Relaxed structures from a DFT study of Ti substituting for Si at the coincidence interface of tetragonal WSi2(110) with Ti-terminated TiN(111)

They can include metastable forms and reference structures, such as a clean host or a free molecule. Learned potentials proposed many of the starting structures, and made any amorphous part.

A periodic cell (N27Si47Ti37W24), relaxed in r2SCAN with the first 30 atoms held:
135
Lattice="9.0291 0 0 4.4596 7.8509 0 1.1133 0.648 23.2139" pbc="T T T"
N 1.393 0.815 18.825
N 4.409 0.815 18.827
N 7.416 0.819 18.832
N 2.883 3.438 18.827
N 5.902 3.44 18.822
N 8.902 3.415 18.766
N 4.371 6.05 18.832
N 7.362 6.061 18.766
N 10.405 6.061 18.758
Ti 8.887 5.177 19.726
Ti 10.403 2.574 19.937
Ti 7.372 7.781 19.937
Ti 4.415 2.574 20.029
Ti 7.415 2.587 19.98
Ti 5.908 5.177 19.98
Ti 11.872 5.18 19.973
Ti 10.364 7.771 19.973
Ti 13.375 7.789 20.056
Si 8.938 2.495 22.19
Si 11.162 3.832 22.215
Si 6.611 3.853 22.22
Si 6.58 6.546 22.19
Si 11.195 6.52 22.194
Si 8.841 7.819 22.215
W 6.651 1.257 22.339
W 4.374 5.169 22.339
W 8.888 5.178 22.281
W 2.152 1.257 22.361
Si 4.374 2.55 22.499
Si 13.404 7.806 22.52
Si 6.669 1.269 1.33
W 8.916 2.577 1.337
Si 6.66 3.887 1.291
Si 11.165 3.883 1.332
Si 4.388 5.188 1.331
Si 8.893 5.186 1.286
W 6.635 6.495 1.337
Si 8.882 7.806 1.332
Si 2.141 1.257 1.39
W 4.419 2.583 1.366
W 11.134 6.49 1.37
Si 13.415 7.819 1.397
W 1.036 0.617 3.624
W 5.548 0.617 3.609
Si 3.297 1.935 3.627
Si 7.803 1.939 3.606
Si 5.526 3.232 3.623
Si 10.032 3.234 3.605
W 3.263 4.542 3.615
W 7.776 4.543 3.604
Si 5.523 5.851 3.606
Si 10.023 5.85 3.616
Si 7.752 7.149 3.603
Si 12.262 7.153 3.62
Si 2.162 1.282 5.88
Si 6.663 1.277 5.876
W 4.409 2.584 5.887
W 8.924 2.588 5.87
Si 6.66 3.897 5.87
Si 11.181 3.895 5.894
Si 4.378 5.189 5.885
Si 8.891 5.193 5.868
W 6.636 6.512 5.876
W 11.148 6.511 5.866
Si 8.889 7.83 5.886
Si 13.411 7.83 5.88
W 1.042 0.645 8.121
W 5.574 0.644 8.121
W 7.772 4.537 8.123
W 3.26 4.552 8.146
Si 10.038 5.883 8.125
Si 7.747 7.16 8.149
Si 12.266 7.159 8.098
Si 3.301 1.926 8.243
Si 7.801 1.946 8.159
Si 10.052 3.244 8.17
Si 5.53 3.258 8.19
Si 5.508 5.858 8.154
Si 8.911 5.252 10.217
Si 13.371 7.827 10.187
W 8.917 2.603 10.384
W 4.431 2.692 10.435
W 6.611 6.509 10.362
W 11.17 6.515 10.366
Si 6.704 3.926 10.495
Si 11.147 3.943 10.509
Si 4.349 5.287 10.534
Ti 8.864 7.899 10.466
Si 2.069 1.231 10.59
Si 6.715 1.223 10.566
Ti 8.868 5.187 12.695
Ti 13.395 7.794 12.664
Ti 7.385 2.573 12.772
Ti 10.425 2.567 12.784
Ti 5.859 5.131 12.759
Ti 11.923 5.144 12.797
Ti 7.347 7.791 12.839
Ti 10.408 7.793 12.833
Ti 4.394 2.511 12.98
N 8.912 1.688 13.911
N 7.387 4.3 13.914
N 10.398 4.303 13.908
N 5.855 6.906 13.921
N 8.88 6.922 13.932
N 11.902 6.912 13.925
N 2.87 1.669 13.98
N 5.929 1.671 13.971
N 4.382 4.299 13.966
Ti 1.391 0.815 15.136
Ti 7.419 0.813 15.141
Ti 8.902 3.439 15.081
Ti 4.369 6.041 15.128
Ti 7.382 6.029 15.09
Ti 10.381 6.031 15.093
Ti 4.403 0.789 15.176
Ti 2.868 3.424 15.161
Ti 5.906 3.434 15.157
N 8.888 5.171 16.335
N 7.412 2.545 16.37
N 10.404 2.544 16.371
N 4.398 2.558 16.409
N 5.871 5.184 16.372
N 11.91 5.185 16.372
N 7.348 7.791 16.375
N 10.397 7.791 16.375
N 13.386 7.787 16.375
Ti 8.919 1.691 17.608
Ti 7.373 4.291 17.575
Ti 10.422 4.297 17.575
Ti 5.872 6.923 17.612
Ti 8.884 6.942 17.575
Ti 11.884 6.919 17.618
Ti 2.905 1.694 17.653
Ti 5.901 1.69 17.665
Ti 4.382 4.3 17.661

A periodic cell (N27Si47Ti37W24), relaxed in r2SCAN with the first 30 atoms held:
135
Lattice="9.0291 0 0 4.4596 7.8509 0 1.1133 0.648 23.2139" pbc="T T T"
N 1.393 0.815 18.825
N 4.409 0.815 18.827
N 7.416 0.819 18.832
N 2.883 3.438 18.827
N 5.902 3.44 18.822
N 8.902 3.415 18.766
N 4.371 6.05 18.832
N 7.362 6.061 18.766
N 10.405 6.061 18.758
Ti 8.887 5.177 19.726
Ti 10.403 2.574 19.937
Ti 7.372 7.781 19.937
Ti 4.415 2.574 20.029
Ti 7.415 2.587 19.98
Ti 5.908 5.177 19.98
Ti 11.872 5.18 19.973
Ti 10.364 7.771 19.973
Ti 13.375 7.789 20.056
Si 8.938 2.495 22.19
Si 11.162 3.832 22.215
Si 6.611 3.853 22.22
Si 6.58 6.546 22.19
Si 11.195 6.52 22.194
Si 8.841 7.819 22.215
W 6.651 1.257 22.339
W 4.374 5.169 22.339
W 8.888 5.178 22.281
W 2.152 1.257 22.361
Si 4.374 2.55 22.499
Si 13.404 7.806 22.52
Si 6.655 1.268 1.331
W 8.902 2.576 1.336
Si 6.646 3.886 1.291
Si 11.151 3.883 1.331
Si 4.374 5.187 1.332
Si 8.88 5.186 1.287
W 6.621 6.494 1.336
Si 8.868 7.805 1.331
Si 2.127 1.256 1.389
W 4.405 2.582 1.367
W 11.12 6.489 1.368
Si 13.402 7.819 1.397
W 1.007 0.618 3.622
W 5.521 0.616 3.609
Si 3.27 1.934 3.628
Si 7.775 1.937 3.605
Si 5.499 3.231 3.623
Si 10.005 3.232 3.604
W 3.236 4.541 3.614
W 7.75 4.54 3.605
Si 5.496 5.85 3.607
Si 9.997 5.849 3.617
Si 7.724 7.147 3.604
Si 12.235 7.152 3.619
Si 2.119 1.276 5.878
Si 6.623 1.278 5.884
W 4.37 2.584 5.886
W 8.883 2.583 5.876
Si 6.615 3.896 5.872
Si 11.145 3.897 5.887
Si 4.343 5.19 5.892
Si 8.845 5.193 5.872
W 6.593 6.51 5.87
W 11.11 6.511 5.866
Si 8.851 7.826 5.877
Si 13.369 7.822 5.877
W 1.005 0.624 8.123
W 5.476 0.613 8.12
W 3.216 4.558 8.144
W 7.712 4.555 8.121
Si 9.988 5.861 8.104
Si 12.199 7.169 8.121
Si 3.223 1.942 8.191
Si 7.762 1.944 8.152
Si 5.481 3.226 8.235
Si 10 3.246 8.155
Si 5.462 5.854 8.171
Si 7.704 7.17 8.156
Si 8.856 5.234 10.208
Si 13.302 7.846 10.205
W 4.255 2.628 10.427
W 8.884 2.623 10.366
W 6.597 6.513 10.383
W 11.076 6.494 10.367
Si 2.038 1.232 10.525
Ti 6.584 1.321 10.48
Si 11.088 3.963 10.502
Si 4.314 5.288 10.533
Si 8.858 7.811 10.539
Si 6.643 3.924 10.557
Ti 8.899 5.166 12.689
Ti 13.408 7.806 12.673
Ti 7.44 2.583 12.84
Ti 10.483 2.573 12.754
Ti 11.933 5.146 12.787
Ti 5.876 5.185 12.781
Ti 7.372 7.819 12.787
Ti 10.389 7.774 12.838
Ti 4.468 2.535 12.967
N 8.946 1.688 13.912
N 7.405 4.318 13.929
N 10.425 4.3 13.911
N 5.883 6.926 13.914
N 8.883 6.919 13.92
N 11.913 6.919 13.916
N 2.915 1.686 13.966
N 5.964 1.666 13.994
N 4.407 4.31 13.961
Ti 1.41 0.822 15.121
Ti 7.433 0.811 15.143
Ti 8.93 3.445 15.089
Ti 7.401 6.045 15.084
Ti 10.394 6.038 15.092
Ti 4.379 6.051 15.131
Ti 4.424 0.805 15.167
Ti 2.889 3.433 15.151
Ti 5.922 3.44 15.17
N 8.9 5.178 16.338
N 7.425 2.549 16.376
N 10.421 2.548 16.369
N 4.409 2.564 16.407
N 5.88 5.191 16.373
N 11.921 5.189 16.368
N 7.362 7.799 16.372
N 10.405 7.792 16.376
N 13.401 7.793 16.373
Ti 2.908 1.696 17.649
Ti 8.925 1.693 17.61
Ti 7.378 4.295 17.576
Ti 10.427 4.302 17.572
Ti 5.878 6.925 17.61
Ti 8.889 6.944 17.576
Ti 11.889 6.92 17.618
Ti 5.907 1.69 17.666
Ti 4.386 4.303 17.663

A periodic cell (N27Si47Ti37W24), relaxed in r2SCAN with the first 30 atoms held:
135
Lattice="9.0291 0 0 4.4596 7.8509 0 1.1133 0.648 23.2139" pbc="T T T"
N 1.393 0.815 18.825
N 4.409 0.815 18.827
N 7.416 0.819 18.832
N 2.883 3.438 18.827
N 5.902 3.44 18.822
N 8.902 3.415 18.766
N 4.371 6.05 18.832
N 7.362 6.061 18.766
N 10.405 6.061 18.758
Ti 8.887 5.177 19.726
Ti 10.403 2.574 19.937
Ti 7.372 7.781 19.937
Ti 4.415 2.574 20.029
Ti 7.415 2.587 19.98
Ti 5.908 5.177 19.98
Ti 11.872 5.18 19.973
Ti 10.364 7.771 19.973
Ti 13.375 7.789 20.056
Si 8.938 2.495 22.19
Si 11.162 3.832 22.215
Si 6.611 3.853 22.22
Si 6.58 6.546 22.19
Si 11.195 6.52 22.194
Si 8.841 7.819 22.215
W 6.651 1.257 22.339
W 4.374 5.169 22.339
W 8.888 5.178 22.281
W 2.152 1.257 22.361
Si 4.374 2.55 22.499
Si 13.404 7.806 22.52
Si 6.679 1.268 1.33
W 8.926 2.576 1.335
Si 6.67 3.886 1.292
Si 11.174 3.883 1.333
Si 4.398 5.187 1.33
Si 8.903 5.185 1.285
W 6.645 6.495 1.335
Si 8.891 7.805 1.333
Si 2.15 1.256 1.389
W 4.428 2.582 1.364
W 11.142 6.49 1.369
Si 13.424 7.818 1.395
W 1.053 0.616 3.618
W 5.565 0.618 3.612
Si 3.315 1.934 3.623
Si 7.822 1.936 3.61
Si 5.546 3.232 3.616
Si 10.049 3.232 3.604
W 3.282 4.54 3.612
W 7.795 4.541 3.6
Si 10.041 5.848 3.617
Si 5.543 5.851 3.61
Si 7.77 7.147 3.604
Si 12.28 7.151 3.614
Si 2.191 1.278 5.869
Si 6.689 1.271 5.886
W 4.436 2.586 5.883
W 8.948 2.586 5.873
Si 6.689 3.897 5.866
Si 11.206 3.896 5.89
Si 4.406 5.193 5.886
Si 8.914 5.192 5.869
W 6.666 6.508 5.873
W 11.172 6.506 5.857
Si 8.919 7.825 5.89
Si 13.433 7.822 5.87
W 1.061 0.621 8.069
W 7.808 4.548 8.122
Si 10.076 5.868 8.103
Si 12.295 7.159 8.1
W 5.6 0.62 8.152
Si 7.825 1.94 8.16
Si 3.35 1.954 8.177
Si 5.574 3.247 8.179
Si 10.095 3.226 8.19
W 3.303 4.568 8.152
Si 5.549 5.85 8.16
Si 7.788 7.189 8.189
Si 8.969 5.224 10.216
Si 13.459 7.837 10.186
W 4.512 2.629 10.39
W 8.943 2.608 10.397
W 6.682 6.493 10.397
W 11.177 6.508 10.361
Si 6.76 1.204 10.53
Ti 2.211 1.29 10.472
Si 6.755 3.935 10.504
Si 11.205 3.925 10.549
Si 4.383 5.287 10.53
Si 8.944 7.809 10.548
Ti 8.837 5.148 12.69
Ti 13.391 7.8 12.661
Ti 7.341 2.564 12.756
Ti 10.383 2.567 12.847
Ti 5.851 5.124 12.756
Ti 11.907 5.188 12.818
Ti 7.357 7.768 12.847
Ti 10.387 7.799 12.817
Ti 4.332 2.528 12.955
N 8.887 1.682 13.918
N 7.363 4.29 13.919
N 10.385 4.315 13.921
N 5.848 6.904 13.918
N 8.877 6.906 13.921
N 11.886 6.923 13.921
N 2.845 1.66 13.997
N 5.888 1.676 13.96
N 4.361 4.3 13.96
Ti 1.38 0.808 15.136
Ti 7.407 0.81 15.134
Ti 5.888 3.432 15.144
Ti 8.882 3.442 15.092
Ti 4.358 6.047 15.134
Ti 7.376 6.03 15.091
Ti 10.365 6.038 15.094
Ti 4.385 0.802 15.171
Ti 2.859 3.424 15.171
N 8.878 5.172 16.34
N 7.397 2.546 16.369
N 10.395 2.545 16.377
N 4.389 2.56 16.407
N 5.863 5.182 16.369
N 11.903 5.187 16.373
N 7.343 7.788 16.377
N 10.385 7.795 16.373
N 13.374 7.789 16.375
Ti 8.914 1.691 17.611
Ti 7.368 4.293 17.574
Ti 10.417 4.301 17.577
Ti 5.868 6.922 17.611
Ti 8.881 6.941 17.577
Ti 11.879 6.919 17.618
Ti 2.899 1.692 17.655
Ti 5.897 1.69 17.661
Ti 4.378 4.3 17.661

A periodic cell (N27Si47Ti37W24), relaxed in r2SCAN with the first 30 atoms held:
135
Lattice="9.0291 0 0 4.4596 7.8509 0 1.1133 0.648 23.2139" pbc="T T T"
N 1.393 0.815 18.825
N 4.409 0.815 18.827
N 7.416 0.819 18.832
N 2.883 3.438 18.827
N 5.902 3.44 18.822
N 8.902 3.415 18.766
N 4.371 6.05 18.832
N 7.362 6.061 18.766
N 10.405 6.061 18.758
Ti 8.887 5.177 19.726
Ti 10.403 2.574 19.937
Ti 7.372 7.781 19.937
Ti 4.415 2.574 20.029
Ti 7.415 2.587 19.98
Ti 5.908 5.177 19.98
Ti 11.872 5.18 19.973
Ti 10.364 7.771 19.973
Ti 13.375 7.789 20.056
Si 8.938 2.495 22.19
Si 11.162 3.832 22.215
Si 6.611 3.853 22.22
Si 6.58 6.546 22.19
Si 11.195 6.52 22.194
Si 8.841 7.819 22.215
W 6.651 1.257 22.339
W 4.374 5.169 22.339
W 8.888 5.178 22.281
W 2.152 1.257 22.361
Si 4.374 2.55 22.499
Si 13.404 7.806 22.52
Si 6.661 1.258 1.331
W 8.908 2.566 1.335
Si 6.653 3.877 1.29
Si 11.157 3.873 1.331
Si 4.38 5.177 1.331
Si 8.886 5.176 1.286
W 6.627 6.485 1.335
Si 8.874 7.795 1.331
Si 2.133 1.246 1.389
W 4.411 2.572 1.366
W 11.126 6.48 1.367
Si 13.408 7.808 1.396
W 1.019 0.598 3.62
W 5.531 0.598 3.612
Si 3.28 1.913 3.621
Si 7.787 1.917 3.606
Si 5.511 3.212 3.618
Si 10.014 3.212 3.607
W 3.248 4.521 3.612
W 7.761 4.522 3.599
Si 5.509 5.831 3.606
Si 10.009 5.83 3.611
Si 7.736 7.127 3.607
Si 12.248 7.133 3.619
Si 2.134 1.246 5.873
Si 6.641 1.245 5.888
W 4.385 2.556 5.883
W 8.899 2.552 5.873
Si 6.633 3.865 5.861
Si 11.157 3.87 5.888
Si 4.359 5.165 5.888
Si 8.868 5.166 5.861
W 6.611 6.483 5.873
W 11.131 6.483 5.857
Si 8.872 7.796 5.889
Si 13.388 7.796 5.878
W 1.015 0.594 8.12
W 7.761 4.521 8.07
Si 10.01 5.83 8.102
Si 12.229 7.121 8.098
W 5.519 0.575 8.152
Si 3.247 1.894 8.185
Si 7.755 1.916 8.191
Si 5.468 3.186 8.168
Si 10.025 3.202 8.159
W 3.223 4.521 8.152
Si 5.493 5.803 8.191
Si 7.732 7.141 8.159
Si 8.856 5.159 10.204
Si 13.343 7.77 10.193
W 4.322 2.519 10.393
W 8.913 2.546 10.395
W 6.612 6.499 10.395
W 11.111 6.471 10.361
Si 2.049 1.196 10.539
Ti 6.596 3.843 10.451
Si 11.125 3.912 10.505
Si 8.893 7.746 10.504
Si 6.695 1.19 10.583
Si 4.338 5.239 10.583
Ti 8.863 5.163 12.688
Ti 13.422 7.817 12.666
Ti 7.43 2.553 12.836
Ti 10.468 2.569 12.77
Ti 5.885 5.208 12.836
Ti 11.908 5.185 12.813
Ti 7.401 7.84 12.77
Ti 10.384 7.801 12.813
Ti 4.449 2.595 12.961
N 8.944 1.693 13.925
N 7.397 4.31 13.94
N 10.411 4.311 13.911
N 5.885 6.948 13.925
N 8.886 6.93 13.91
N 11.905 6.934 13.919
N 2.916 1.702 13.965
N 5.939 1.682 13.97
N 4.392 4.341 13.971
Ti 1.413 0.827 15.12
Ti 7.427 0.815 15.143
Ti 8.925 3.454 15.093
Ti 4.372 6.062 15.144
Ti 7.408 6.061 15.093
Ti 10.386 6.05 15.087
Ti 4.42 0.816 15.158
Ti 2.888 3.447 15.158
Ti 5.916 3.448 15.171
N 8.898 5.184 16.339
N 4.406 2.569 16.408
N 7.421 2.552 16.375
N 10.418 2.554 16.371
N 5.879 5.199 16.376
N 11.916 5.198 16.372
N 7.362 7.804 16.371
N 10.401 7.8 16.372
N 13.399 7.803 16.376
Ti 2.908 1.698 17.647
Ti 8.924 1.695 17.612
Ti 7.376 4.298 17.578
Ti 10.426 4.305 17.574
Ti 5.876 6.929 17.612
Ti 8.889 6.947 17.575
Ti 11.886 6.923 17.618
Ti 5.904 1.693 17.665
Ti 4.384 4.304 17.665

A periodic cell (N27Si47Ti37W24), relaxed in r2SCAN with the first 30 atoms held:
135
Lattice="9.0291 0 0 4.4596 7.8509 0 1.1133 0.648 23.2139" pbc="T T T"
N 1.393 0.815 18.825
N 4.409 0.815 18.827
N 7.416 0.819 18.832
N 2.883 3.438 18.827
N 5.902 3.44 18.822
N 8.902 3.415 18.766
N 4.371 6.05 18.832
N 7.362 6.061 18.766
N 10.405 6.061 18.758
Ti 8.887 5.177 19.726
Ti 10.403 2.574 19.937
Ti 7.372 7.781 19.937
Ti 4.415 2.574 20.029
Ti 7.415 2.587 19.98
Ti 5.908 5.177 19.98
Ti 11.872 5.18 19.973
Ti 10.364 7.771 19.973
Ti 13.375 7.789 20.056
Si 8.938 2.495 22.19
Si 11.162 3.832 22.215
Si 6.611 3.853 22.22
Si 6.58 6.546 22.19
Si 11.195 6.52 22.194
Si 8.841 7.819 22.215
W 6.651 1.257 22.339
W 4.374 5.169 22.339
W 8.888 5.178 22.281
W 2.152 1.257 22.361
Si 4.374 2.55 22.499
Si 13.404 7.806 22.52
Si 6.667 1.261 1.335
W 8.915 2.568 1.338
Si 6.659 3.879 1.292
Si 11.164 3.876 1.335
Si 4.386 5.18 1.335
Si 8.893 5.179 1.289
W 6.633 6.489 1.338
Si 8.881 7.798 1.335
Si 2.14 1.25 1.391
W 4.417 2.575 1.367
W 11.132 6.483 1.37
Si 13.414 7.811 1.399
W 1.033 0.604 3.63
W 5.545 0.601 3.617
Si 3.292 1.92 3.631
Si 7.798 1.925 3.607
Si 5.522 3.217 3.625
Si 10.029 3.221 3.608
W 3.258 4.53 3.618
W 7.775 4.529 3.603
Si 5.523 5.835 3.607
Si 10.021 5.836 3.62
Si 7.751 7.135 3.609
Si 12.257 7.137 3.623
Si 2.157 1.258 5.9
Si 6.665 1.256 5.891
W 4.422 2.577 5.872
W 8.909 2.572 5.874
Si 6.659 3.879 5.873
Si 11.19 3.856 5.912
Si 4.381 5.18 5.891
Si 8.887 5.176 5.866
W 6.634 6.48 5.874
W 11.143 6.489 5.876
Si 8.877 7.831 5.912
Si 13.405 7.805 5.869
W 1.021 0.598 8.126
W 7.755 4.517 8.149
Si 10.035 5.844 8.12
Si 12.251 7.133 8.109
W 5.586 0.594 8.17
Si 7.792 1.919 8.182
Si 5.517 3.215 8.214
Si 10.017 3.229 8.157
W 3.272 4.568 8.17
Si 5.514 5.832 8.182
Si 7.752 7.12 8.157
Ti 3.265 1.903 8.323
Si 8.928 5.2 10.239
Si 13.373 7.787 10.209
W 8.921 2.584 10.401
W 6.649 6.486 10.4
W 11.133 6.483 10.373
W 4.438 2.586 10.516
Si 6.699 3.903 10.516
Si 11.173 3.885 10.5
Si 8.893 7.802 10.5
Si 2.067 1.207 10.629
Si 6.733 1.195 10.551
Si 4.361 5.269 10.551
Ti 8.872 5.17 12.708
Ti 13.403 7.807 12.675
Ti 7.379 2.568 12.753
Ti 10.439 2.569 12.783
Ti 5.873 5.156 12.753
Ti 11.918 5.17 12.792
Ti 7.386 7.816 12.783
Ti 10.376 7.819 12.792
Ti 4.396 2.565 13.034
N 8.916 1.693 13.906
N 7.386 4.304 13.915
N 10.406 4.311 13.91
N 5.871 6.924 13.906
N 8.884 6.926 13.91
N 11.898 6.931 13.907
N 2.881 1.682 13.992
N 5.929 1.681 13.975
N 4.386 4.333 13.975
Ti 1.401 0.82 15.128
Ti 7.416 0.821 15.129
Ti 8.905 3.442 15.076
Ti 4.372 6.05 15.129
Ti 10.384 6.049 15.082
Ti 7.387 6.05 15.076
Ti 4.404 0.795 15.172
Ti 2.863 3.444 15.173
Ti 5.916 3.449 15.167
N 8.889 5.179 16.329
N 7.415 2.549 16.369
N 10.405 2.548 16.371
N 4.4 2.566 16.411
N 5.874 5.196 16.37
N 11.912 5.197 16.369
N 7.351 7.796 16.371
N 10.398 7.797 16.369
N 13.388 7.797 16.37
Ti 8.92 1.695 17.608
Ti 7.373 4.296 17.571
Ti 10.422 4.303 17.573
Ti 5.874 6.926 17.608
Ti 8.885 6.944 17.574
Ti 11.884 6.921 17.614
Ti 2.905 1.695 17.652
Ti 5.902 1.691 17.664
Ti 4.382 4.304 17.664

A periodic cell (N27Si47Ti37W24), relaxed in r2SCAN with the first 30 atoms held:
135
Lattice="9.0291 0 0 4.4596 7.8509 0 1.1133 0.648 23.2139" pbc="T T T"
N 1.393 0.815 18.825
N 4.409 0.815 18.827
N 7.416 0.819 18.832
N 2.883 3.438 18.827
N 5.902 3.44 18.822
N 8.902 3.415 18.766
N 4.371 6.05 18.832
N 7.362 6.061 18.766
N 10.405 6.061 18.758
Ti 8.887 5.177 19.726
Ti 10.403 2.574 19.937
Ti 7.372 7.781 19.937
Ti 4.415 2.574 20.029
Ti 7.415 2.587 19.98
Ti 5.908 5.177 19.98
Ti 11.872 5.18 19.973
Ti 10.364 7.771 19.973
Ti 13.375 7.789 20.056
Si 8.938 2.495 22.19
Si 11.162 3.832 22.215
Si 6.611 3.853 22.22
Si 6.58 6.546 22.19
Si 11.195 6.52 22.194
Si 8.841 7.819 22.215
W 6.651 1.257 22.339
W 4.374 5.169 22.339
W 8.888 5.178 22.281
W 2.152 1.257 22.361
Si 4.374 2.55 22.499
Si 13.404 7.806 22.52
Si 6.668 1.258 1.333
W 8.916 2.566 1.337
Si 6.66 3.876 1.294
Si 11.165 3.873 1.334
Si 4.389 5.177 1.334
Si 8.892 5.175 1.291
W 6.635 6.485 1.34
Si 8.881 7.794 1.334
Si 2.14 1.246 1.394
W 4.419 2.57 1.369
W 11.132 6.481 1.371
Si 13.415 7.808 1.4
W 1.034 0.595 3.63
W 5.548 0.595 3.62
Si 3.296 1.916 3.63
Si 7.801 1.916 3.608
Si 5.527 3.215 3.628
Si 10.031 3.212 3.606
W 3.264 4.524 3.613
W 7.774 4.521 3.612
Si 5.525 5.831 3.616
Si 10.024 5.827 3.618
Si 7.749 7.126 3.612
Si 12.266 7.131 3.623
Si 2.173 1.247 5.886
Si 6.647 1.24 5.885
W 4.402 2.561 5.884
W 8.947 2.567 5.858
Si 6.668 3.847 5.903
Si 11.188 3.868 5.892
Si 4.387 5.162 5.89
Si 8.891 5.174 5.873
W 6.632 6.481 5.888
W 11.148 6.47 5.868
Si 8.888 7.799 5.892
Si 13.398 7.816 5.904
W 1.096 0.586 8.14
W 7.773 4.551 8.144
Si 10.04 5.831 8.124
Si 12.248 7.086 8.107
W 5.521 0.586 8.186
Si 3.29 1.913 8.232
Ti 7.778 1.881 8.217
Si 5.501 3.215 8.22
Si 10.042 3.208 8.175
W 3.261 4.51 8.168
Si 5.508 5.821 8.184
Si 7.756 7.131 8.18
Si 8.928 5.194 10.243
Si 13.361 7.811 10.184
W 8.948 2.58 10.441
W 6.642 6.47 10.397
W 11.147 6.463 10.377
Si 2.109 1.214 10.549
W 4.403 2.574 10.464
Si 6.691 3.866 10.493
Si 11.178 3.906 10.527
Si 8.913 7.764 10.534
Si 6.713 1.189 10.586
Si 4.364 5.249 10.554
Ti 8.869 5.176 12.708
Ti 13.401 7.811 12.66
Ti 7.378 2.569 12.773
Ti 10.445 2.566 12.773
Ti 5.873 5.165 12.756
Ti 11.918 5.177 12.799
Ti 7.388 7.823 12.764
Ti 10.377 7.817 12.803
Ti 4.396 2.574 13.013
N 8.917 1.695 13.908
N 7.385 4.31 13.915
N 10.405 4.312 13.911
N 5.871 6.929 13.901
N 8.88 6.931 13.913
N 11.896 6.933 13.911
N 2.882 1.685 13.979
N 5.923 1.686 13.973
N 4.386 4.334 13.973
Ti 1.401 0.823 15.119
Ti 7.415 0.821 15.131
Ti 8.906 3.445 15.078
Ti 4.368 6.055 15.128
Ti 7.386 6.055 15.075
Ti 10.381 6.05 15.086
Ti 4.404 0.803 15.166
Ti 2.866 3.445 15.168
Ti 5.914 3.452 15.167
N 8.888 5.181 16.33
N 10.406 2.549 16.369
N 4.399 2.568 16.41
N 7.414 2.551 16.369
N 5.873 5.197 16.369
N 11.911 5.199 16.369
N 7.35 7.799 16.368
N 10.397 7.799 16.37
N 13.388 7.799 16.369
Ti 8.92 1.695 17.606
Ti 7.374 4.297 17.573
Ti 10.423 4.303 17.572
Ti 5.873 6.926 17.606
Ti 8.884 6.946 17.573
Ti 11.884 6.922 17.616
Ti 2.905 1.696 17.651
Ti 5.902 1.692 17.663
Ti 4.382 4.304 17.663

A periodic cell (N27Si47Ti37W24), relaxed in r2SCAN with the first 30 atoms held:
135
Lattice="9.0291 0 0 4.4596 7.8509 0 1.1133 0.648 23.2139" pbc="T T T"
N 1.393 0.815 18.825
N 4.409 0.815 18.827
N 7.416 0.819 18.832
N 2.883 3.438 18.827
N 5.902 3.44 18.822
N 8.902 3.415 18.766
N 4.371 6.05 18.832
N 7.362 6.061 18.766
N 10.405 6.061 18.758
Ti 8.887 5.177 19.726
Ti 10.403 2.574 19.937
Ti 7.372 7.781 19.937
Ti 4.415 2.574 20.029
Ti 7.415 2.587 19.98
Ti 5.908 5.177 19.98
Ti 11.872 5.18 19.973
Ti 10.364 7.771 19.973
Ti 13.375 7.789 20.056
Si 8.938 2.495 22.19
Si 11.162 3.832 22.215
Si 6.611 3.853 22.22
Si 6.58 6.546 22.19
Si 11.195 6.52 22.194
Si 8.841 7.819 22.215
W 6.651 1.257 22.339
W 4.374 5.169 22.339
W 8.888 5.178 22.281
W 2.152 1.257 22.361
Si 4.374 2.55 22.499
Si 13.404 7.806 22.52
Si 6.661 1.259 1.332
W 8.908 2.567 1.339
Si 6.653 3.877 1.291
Si 11.157 3.873 1.333
Si 4.38 5.178 1.332
Si 8.885 5.176 1.288
W 6.628 6.484 1.339
Si 8.875 7.795 1.333
Si 2.133 1.246 1.39
W 4.411 2.572 1.369
W 11.126 6.48 1.369
Si 13.409 7.809 1.398
W 1.02 0.598 3.624
W 5.534 0.595 3.616
Si 3.282 1.915 3.627
Si 7.788 1.917 3.609
Si 5.512 3.213 3.623
Si 10.015 3.212 3.608
W 3.246 4.525 3.616
W 7.761 4.522 3.609
Si 5.51 5.832 3.609
Si 10.008 5.83 3.614
Si 7.735 7.129 3.607
Si 12.248 7.133 3.619
Si 2.135 1.247 5.888
Si 6.641 1.251 5.892
W 4.39 2.56 5.879
W 8.899 2.555 5.883
Si 6.639 3.869 5.875
Si 11.162 3.864 5.882
Si 4.364 5.163 5.892
Si 8.862 5.163 5.87
W 6.613 6.483 5.883
W 11.128 6.482 5.876
Si 8.869 7.804 5.882
Si 13.385 7.796 5.878
W 1.041 0.61 8.11
W 7.736 4.507 8.128
Si 10.006 5.828 8.102
Si 12.212 7.112 8.101
W 5.512 0.606 8.156
Si 3.264 1.904 8.186
Si 7.785 1.886 8.193
Si 5.504 3.208 8.188
Si 10.024 3.215 8.16
W 3.246 4.5 8.156
Si 5.481 5.844 8.193
Si 7.743 7.134 8.16
Si 8.887 5.177 10.224
W 11.076 6.451 10.337
Ti 13.339 7.768 10.332
W 4.367 2.545 10.418
W 8.902 2.605 10.39
W 6.657 6.461 10.389
Si 2.096 1.225 10.507
Si 6.633 1.218 10.486
Si 6.65 3.875 10.518
Si 11.136 3.897 10.515
Si 4.331 5.171 10.485
Si 8.885 7.764 10.515
Ti 8.897 5.184 12.701
Ti 7.398 2.572 12.753
Ti 10.452 2.572 12.76
Ti 5.885 5.172 12.753
Ti 11.914 5.182 12.782
Ti 7.394 7.827 12.76
Ti 10.384 7.81 12.782
Ti 13.432 7.825 12.873
Ti 4.413 2.576 12.984
N 8.926 1.728 13.924
N 7.394 4.309 13.901
N 10.418 4.312 13.905
N 5.906 6.917 13.924
N 8.89 6.937 13.904
N 11.896 6.93 13.924
N 2.899 1.692 13.969
N 5.931 1.688 13.959
N 4.393 4.333 13.959
Ti 1.417 0.831 15.143
Ti 7.415 0.83 15.146
Ti 8.917 3.44 15.078
Ti 4.378 6.045 15.145
Ti 7.391 6.063 15.078
Ti 10.399 6.058 15.086
Ti 4.414 0.803 15.154
Ti 2.874 3.45 15.154
Ti 5.92 3.452 15.155
N 8.896 5.183 16.332
N 4.405 2.569 16.402
N 7.417 2.556 16.37
N 10.414 2.558 16.371
N 5.881 5.194 16.37
N 11.914 5.196 16.37
N 7.363 7.799 16.371
N 10.398 7.8 16.37
N 13.394 7.801 16.379
Ti 2.908 1.697 17.648
Ti 8.922 1.697 17.615
Ti 7.376 4.298 17.569
Ti 10.424 4.305 17.569
Ti 5.877 6.927 17.615
Ti 8.887 6.945 17.57
Ti 11.885 6.922 17.622
Ti 5.904 1.693 17.661
Ti 4.384 4.304 17.661
